Calculated properties

The reaction Cu* + HCl(g) + CO(g) → Cu vacancy holding 1 H + CuCl(CO)(g) at a top Cu atom (originally bonded to 1 O) on adsorbate-free Cu2O(111) (surface unit cell of 1.24 nm²) was studied in RPBE//r²SCAN+rVV10 (remark: not checked against measurements; its electronic state is in doubt), where its total reaction energy per atom removed equals -1.20 eV.
The reaction Ga* + 3 F* + 2 SiBr4(g) → GaFBr2(g) + 2 SiFBr3(g) at the added Ga atom (originally bonded to 6 F) on GaF3(01-12) with a single GaF3 unit added (surface unit cell of 2.01 nm²) was studied in HSE06-D3(BJ)//r²SCAN+rVV10 (remark: r2SCAN+rVV10 missed its lab check on which materials etch), where its total reaction energy per atom removed equals 0.45 eV.